{"compound": "Zr₂Pt intermetallic", "space_group": "I4/mcm, No. 140", "method": "r2SCAN meta-GGA", "nearest-neighbour Pt–Pt distance [Å]": 2.75, "Zr–Pt nearest-neighbor distance [Å]": 2.85}
{"compound": "Y2RuPdGa4", "space_group": "Amm2", "method": "r2SCAN meta-GGA", "nearest-neighbour Ga–Ga distance [Å]": 2.56, "Ru–Ga nearest-neighbor distance [Å]": 2.61, "Pd–Ga nearest-neighbor distance [Å]": 2.63, "Y–Ru nearest-neighbor distance [Å]": 2.88, "Y–Pd nearest-neighbor distance [Å]": 2.91}
{"compound": "filled skutterudite NdRu₄Sb₁₂", "method": "r2SCAN meta-GGA", "Ru–Sb nearest-neighbor distance [Å]": 2.63, "Nd–Sb nearest-neighbor distance [Å]": 3.50}
{"compound": "SrFeGe", "space_group": "P4/nmm", "method": "r²SCAN+rVV10", "Fe–Ge nearest-neighbor distance [Å]": 2.55, "Sr–Fe nearest-neighbor distance [Å]": 3.19}
{"compound": "body-centered cubic Na", "method": "r2SCAN meta-GGA", "nearest-neighbour Na–Na distance [Å]": 3.66}
{"compound": "ScMn₂Al₄ intermetallic", "space_group": "I4/mmm, No. 139", "method": "r2SCAN meta-GGA", "nearest-neighbour Mn–Mn distance [Å]": 2.57, "nearest-neighbour Al–Al distance [Å]": 2.59, "Sc–Al nearest-neighbor distance [Å]": 2.79}
{"compound": "magnesium molybdenum oxide MgMo₂O₄", "space_group": "Cm, No. 8", "method": "r²SCAN+U", "Mg–O nearest-neighbor distance [Å]": 1.94, "Mo–O nearest-neighbor distance [Å]": 2.05}
{"compound": "cerium palladium silicide CePd₂Si₂", "space_group": "I4/mmm, No. 139", "method": "r2SCAN meta-GGA", "nearest-neighbour Si–Si distance [Å]": 2.36, "Pd–Si nearest-neighbor distance [Å]": 2.48, "Ce–Si nearest-neighbor distance [Å]": 3.22}
{"compound": "potassium thallium manganese iodide K₂TlMnI₆", "space_group": "P1, No. 1", "method": "r²SCAN+U+rVV10", "Mn–I nearest-neighbor distance [Å]": 2.81, "Tl–I nearest-neighbor distance [Å]": 3.12, "K–I nearest-neighbor distance [Å]": 3.49}
{"compound": "Sr₂PdPt intermetallic", "space_group": "P2₁/m, No. 11", "method": "r2SCAN meta-GGA", "Pd–Pt nearest-neighbor distance [Å]": 2.76, "Sr–Pd nearest-neighbor distance [Å]": 3.15}
{"compound": "C₁₆H₁₄CdN₂O₆", "space_group": "C2/c, No. 15", "method": "r²SCAN+rVV10", "H–O nearest-neighbor distance [Å]": 0.98, "H–C nearest-neighbor distance [Å]": 1.08, "C–O nearest-neighbor distance [Å]": 1.25, "nearest-neighbour C–C distance [Å]": 1.33, "N–C nearest-neighbor distance [Å]": 1.33, "Cd–O nearest-neighbor distance [Å]": 2.30}
{"compound": "cesium copper vanadium chloride CsCuVCl₆", "space_group": "C2, No. 5", "method": "r²SCAN+U+rVV10", "Cu–Cl nearest-neighbor distance [Å]": 2.29, "V–Cl nearest-neighbor distance [Å]": 2.30, "Cs–Cl nearest-neighbor distance [Å]": 3.38}
{"compound": "Sc₈RuCu₂ intermetallic", "space_group": "C2/m, No. 12", "method": "r2SCAN meta-GGA", "Sc–Cu nearest-neighbor distance [Å]": 2.57, "Sc–Ru nearest-neighbor distance [Å]": 2.68}
{"compound": "C₁₆H₁₅CdClN₂O₂S", "space_group": "P1̄, No. 2", "method": "r²SCAN+rVV10", "N–H nearest-neighbor distance [Å]": 1.03, "H–C nearest-neighbor distance [Å]": 1.08, "N–C nearest-neighbor distance [Å]": 1.17, "C–O nearest-neighbor distance [Å]": 1.29, "nearest-neighbour C–C distance [Å]": 1.37, "C–S nearest-neighbor distance [Å]": 1.63}
{"compound": "Ca₈CuZn₂ intermetallic", "space_group": "C2/m, No. 12", "method": "r2SCAN meta-GGA", "Ca–Zn nearest-neighbor distance [Å]": 3.05, "Ca–Cu nearest-neighbor distance [Å]": 3.16}
{"compound": "LiMgPb₂ intermetallic", "space_group": "P4/mmm, No. 123", "method": "r2SCAN meta-GGA", "Li–Pb nearest-neighbor distance [Å]": 3.12, "Mg–Pb nearest-neighbor distance [Å]": 3.18}